Computed values

compound & symmetry & method & remark & energy released on reaction with ice [eV per molecule] \\
\hline
Be2AlNbO6 & R-3 & r2SCAN & the crystal is unstable & 0.72 \\
CrNbO$_4$ & I4$_1$md & r2SCAN+U & - & 0.09 \\